Crystal & Space group & Theory & Formation energy from the elements [eV atom⁻¹] \\
\hline
cadmium hafnium nitride CdHfN$_{2}$ & I4$_{1}$/amd & PET-OMat-S (machine-learned potential) & -0.8 \\